Calculated properties

[HSE06 (partly with r²SCAN force constants) + T-matrix and Boltzmann transport] MgO (magnesium oxide), point defect Ce_Mg, +2 charge state, 1 × 10²⁰ defects per cm³, excluding phonon scattering by free carriers (remark: the same calculation in r2SCAN missed its lab check on dopants that give free carriers; the defect's scattering is probably a little low): mean phonon-defect scattering rate (2 THz) = 3.0 ns⁻¹, mean phonon-defect scattering rate (3 THz) = 32 ns⁻¹, mean phonon-defect scattering rate (4 THz) = 370 ns⁻¹, mean phonon-defect scattering rate (6 THz) = 120 ns⁻¹, mean phonon-defect scattering rate (8 THz) = 150 ns⁻¹, mean phonon-defect scattering rate (12 THz) = 230 ns⁻¹
[PBEsol (partly with r²SCAN force constants) + T-matrix and Boltzmann transport] diamond-cubic Ge in Fd-3m, interstitial Zn, neutral, 1e20 defects/cm³ (remark: the same calculation in r2SCAN missed its lab check; from a small supercell, whose images affect the defect strongly; the host's gap nearly or wholly closes in this functional; sensitive to a small gap between the defect's levels): mean phonon-defect scattering rate (0.5 THz) = 0.072 ns⁻¹, mean phonon-defect scattering rate (1 THz) = 2.0 ns⁻¹, mean phonon-defect scattering rate (1.5 THz) = 110 ns⁻¹, mean phonon-defect scattering rate (2 THz) = 57 ns⁻¹, mean phonon-defect scattering rate (3 THz) = 41 ns⁻¹, mean phonon-defect scattering rate (4 THz) = 29 ns⁻¹
[r²SCAN + T-matrix and Boltzmann transport] beta-Si3N4, point defect Er_Si, -1 charge state, 1 × 10²⁰ defects per cm³, excluding phonon scattering by free carriers (remark: this method missed its lab check on dopants that give free carriers; the defect's scattering is probably a little low; this method makes the pure crystal's conductivity far too high): mean phonon-defect scattering rate (2 THz) = 61 ns⁻¹, mean phonon-defect scattering rate (3 THz) = 550 ns⁻¹, mean phonon-defect scattering rate (4 THz) = 230 ns⁻¹, mean phonon-defect scattering rate (6 THz) = 180 ns⁻¹, mean phonon-defect scattering rate (8 THz) = 190 ns⁻¹, mean phonon-defect scattering rate (12 THz) = 160 ns⁻¹
[r²SCAN + T-matrix and Boltzmann transport] c-BN, point defect F_i, +1 charge state, 1 × 10²⁰ defects per cm³, excluding phonon scattering by free carriers (remark: this method missed its lab check on dopants that give free carriers; the defect's scattering is probably a little low): mean phonon-defect scattering rate (3 THz) = 0.21 ns⁻¹, mean phonon-defect scattering rate (4 THz) = 50 ns⁻¹, mean phonon-defect scattering rate (6 THz) = 3.1 ns⁻¹, mean phonon-defect scattering rate (8 THz) = 13 ns⁻¹, mean phonon-defect scattering rate (12 THz) = 70 ns⁻¹, mean phonon-defect scattering rate (16 THz) = 86 ns⁻¹
[PBEsol (partly with r²SCAN force constants) + T-matrix and Boltzmann transport] α-Ga2O3 in R-3c, Si on Ga's site, charge +1, no free-carrier scattering, 1e20 defects/cm³ (remark: the same calculation in r2SCAN missed its lab check on dopants that give free carriers; the defect's scattering is probably a little low): mean phonon-defect scattering rate (1.5 THz) = 0.40 ns⁻¹, mean phonon-defect scattering rate (2 THz) = 1.7 ns⁻¹, mean phonon-defect scattering rate (3 THz) = 22 ns⁻¹, mean phonon-defect scattering rate (4 THz) = 43 ns⁻¹, mean phonon-defect scattering rate (6 THz) = 52 ns⁻¹, mean phonon-defect scattering rate (8 THz) = 80 ns⁻¹
[PBEsol (partly with r²SCAN force constants) + T-matrix and Boltzmann transport] zinc-blende GeSi in F-43m, Zn on Ge's site, ordered model, charge -2, no free-carrier scattering, 1e20 defects/cm³ (remark: the same calculation in r2SCAN missed its lab check on dopants that give free carriers; the real, disordered material conducts heat much less well): mean phonon-defect scattering rate (0.5 THz) = 0.0084 ns⁻¹, mean phonon-defect scattering rate (1 THz) = 0.14 ns⁻¹, mean phonon-defect scattering rate (1.5 THz) = 0.82 ns⁻¹, mean phonon-defect scattering rate (2 THz) = 7.6 ns⁻¹, mean phonon-defect scattering rate (3 THz) = 42 ns⁻¹, mean phonon-defect scattering rate (4 THz) = 38 ns⁻¹
[HSE06 (partly with r²SCAN force constants) + T-matrix and Boltzmann transport] β-SiC, point defect Cu_Si, charge q = 0, 2S = 3, n_def = 1×10²⁰ cm⁻³ (remark: the same calculation in r2SCAN missed its lab check; leaves out scattering by the defect's spin or reorientation; from a small supercell, whose images affect the defect strongly): mean phonon-defect scattering rate (2 THz) = 0.26 ns⁻¹, mean phonon-defect scattering rate (3 THz) = 2.1 ns⁻¹, mean phonon-defect scattering rate (4 THz) = 19 ns⁻¹, mean phonon-defect scattering rate (6 THz) = 160 ns⁻¹, mean phonon-defect scattering rate (8 THz) = 72 ns⁻¹, mean phonon-defect scattering rate (12 THz) = 110 ns⁻¹
[HSE06 (partly with r²SCAN force constants) + T-matrix and Boltzmann transport] AlAs (aluminum arsenide), point defect Cu_Al, -2 charge state, 1 × 10²⁰ defects per cm³, excluding phonon scattering by free carriers (remark: the same calculation in r2SCAN missed its lab check on dopants that give free carriers; the defect's scattering is probably a little low): mean phonon-defect scattering rate (0.5 THz) = 0.012 ns⁻¹, mean phonon-defect scattering rate (1 THz) = 0.27 ns⁻¹, mean phonon-defect scattering rate (1.5 THz) = 3.0 ns⁻¹, mean phonon-defect scattering rate (2 THz) = 70 ns⁻¹, mean phonon-defect scattering rate (3 THz) = 64 ns⁻¹, mean phonon-defect scattering rate (4 THz) = 63 ns⁻¹